compound, case, theory, remark, static dielectric constant along a, static relative permittivity along the b axis, c-axis static κ
perovskite SrTiO3 with 2 La for Sr and 1 Sr vacancy in 4 formula units, "lowest arrangement found, stress-free, space group Amm2, pseudocubic axes a ≤ b ≤ c, single domain at 0 K and fixed strain", r2SCAN+rVV10 with its own Born charges and ε∞, "this method missed its lab check; a very soft mode makes the permittivity uncertain along one axis; the cell is polar, so this may be a frozen ferroelectric's response; omits the quantum motion that keeps real SrTiO3 non-polar", 355, 113, 134
rutile-type TiO2 with 1 substitutional B on the Ti sublattice and 1 interstitial H per 8-formula-unit cell, "lowest-energy configuration found, relaxed to zero stress, space group P1, ideal rutile axes with a ≤ b, single domain at 0 K and constant strain", r2SCAN+rVV10 with its own Born charges and ε∞, "this method missed its lab check; the cell is polar, so this may be a frozen ferroelectric's response; undoped rutile TiO2 comes out much too soft", 72.1, 82.0, 67.5
BaZrO3 perovskite, "monodomain I4/mcm crystal, stress-free lattice, a ≤ b ≤ c in the pseudocubic frame, fixed-strain values at 0 K", r2SCAN+rVV10 with PBEsol's Born charges and ε∞, its symmetry isn't settled, 48.6, 48.9, 48.2
CaGeO3 perovskite, "Pnma, relaxed to zero stress, pseudocubic a ≤ b ≤ c, monodomain, T = 0 K, strain held fixed", DFT-LDA, -, 17.9, 17.4, 17.4
PrScO3 perovskite, "Pnma, relaxed to zero stress, pseudocubic a ≤ b ≤ c, monodomain, T = 0 K, strain held fixed", GGA-PBEsol, -, 25.2, 25.4, 25.4
anatase SnO2, "stress-free, space group I41/amd, the ideal anatase cell's axes a ≤ b, single domain at 0 K and fixed strain", DFT-LDA, the same calculation in r2SCAN+rVV10 missed its lab check, 9.77, 9.77, 8.44
rutile TiO2 with 2 Al for Ti and 2 interstitial H in 8 formula units, "lowest arrangement found, stress-free, space group P1, the ideal rutile cell's axes a ≤ b, single domain at 0 K and fixed strain", r2SCAN+rVV10 with its own Born charges and ε∞, this method missed its lab check; undoped rutile TiO2 comes out much too soft, 37.6, 44.6, 67.3
CaHfO3 perovskite, "Pnma, relaxed to zero stress, pseudocubic a ≤ b ≤ c, monodomain, T = 0 K, strain held fixed", GGA-PBEsol, -, 40.9, 25.5, 25.5